DFT results

Boltzmann equation in the hybrid HSE06 gives CuHg2InSe4 (space group I-42m, No. 121) (temperature: 300) an average fractional linewidth Γ/ω at T = 300 K from the HSE06 phonon BTE of 4.68 % and a proportion of lattice thermal conductivity due to interband phonon tunnelling at 300 K (Boltzmann transport, HSE06) of 6.54 %.
HSE06 predicts that CuGeSiP3 (space group Cm) has a κL along the highest-κL direction (BTE, HSE06, 300 K) of 33.13 W/mK.
When CaSO4 (Cmcm) is measured, the density is 2.93 g/cm³ (anhydrite) and the cohesive energy is 2887.8 kJ/mol (298 K, enthalpy of atomisation at 298.15 K). r2SCAN+rVV10 predicts that anhydrite (CaSO4) (space group Cmcm) has a theoretical density of 3.02 g/cm3, a ΔE vs. competing phases of -272 meV atom⁻¹ and a cohesion energy of 5.23 eV atom⁻¹.
r2SCAN+rVV10 gives Ba3Bi5 (space group Fdd2, No. 43) an E_f of -0.90 eV atom⁻¹.
r2SCAN+U gives SrLaMnNbO6 (space group Pc, No. 7) a calculated electronic band gap of 2.45 eV.
DD-r2SCANH gives pseudobrookite-type Sc2TiO5 a DD-r²SCANH Eg(min. direct) − Eg(fundamental) of 0.09 eV.
Experiment gives ScTe (hexagonal, P63/mmc) a density of 5.65 g/cm³ (298 K). r2SCAN+rVV10 predicts that ScTe (space group P63/mmc, No. 194) has a theoretical density of 5.71 g/cm3, a ΔE vs. competing phases of 16 meV atom⁻¹, a cohesion energy of 4.71 eV atom⁻¹ and a DOS at the Fermi level of 0.57 per eV per atom.
r2SCAN+rVV10 gives Y6FeSb2 (space group P-62m) a maximum atomic magnetic moment μ_max of 2.73 μ_B, a magnetization of 0.03 T, a magnitude of the spin polarisation of the Fermi-level density of states of 6 % and an E(lowest non-FM order) − E(FM) of 56 meV per magnetic atom.
r2SCAN+U gives Sr3TiRuO7 (space group I4mm) a shear modulus G of 89 GPa and an E of 225 GPa.
r2SCANh predicts that Tm2Te4O11 (space group C2/c, No. 15) has an optical permittivity ε_opt of 4.24, a lowest zone-center optical phonon frequency of 40 cm-1 and a highest phonon frequency at Γ with the non-analytical term correction of 836 cm-1.
r2SCAN gives a (110) slab of half-Heusler MgAuSn (space group F-43m, No. 216) a surface energy σ of 0.90 J/m².
Measurements on CoAl (Pm-3m) find a Young's modulus of 300 GPa. r2SCAN+rVV10 gives β-CoAl a shear modulus G of 140 GPa and an E of 334 GPa.
HSE06 with independent particles gives PaV3O6 (space group R3, No. 146) a HSE06 high-frequency dielectric constant in the independent-particle approximation of 6.42 and a HSE06 absorption coefficient at 248 nm of 19.16 per μm.
HSE06, on the structure from r2SCAN+U, of the electrons alone, at long wavelengths predicts that Mn2Ti3O8 (space group C2/m, No. 12) has a linear birefringence of 0.230 and an index of refraction (n) of 2.171.
r2SCAN gives a (210) slab of WSi (space group P213, No. 198) a surface energy σ of 2.57 J/m².
r2SCAN gives a (112) slab of Pr2Rh2Cu (space group Cmce, No. 64) a surface energy σ of 1.28 J/m².